When LiBaAs (P6_3/mmc, #194) is calculated with PBEsol (remark: doubtful), the conduction-band effective mass is 0.37 m₀.
When ordered Ga0.5Al0.5P (R3m, #160) (at the lattice parameters of GaAlAs2) is calculated with PBE+D3(BJ), the conduction-band effective mass is 0.10 m₀.
When KNa2CuO2 (I4mm, #107) is calculated with r2SCAN, the conduction-band effective mass is 0.76 m₀.
When KInTe2 (I4/mcm, #140) (at the lattice parameters of TlInTe2) is calculated with PBEsol, the conduction-band effective mass is 0.23 m₀.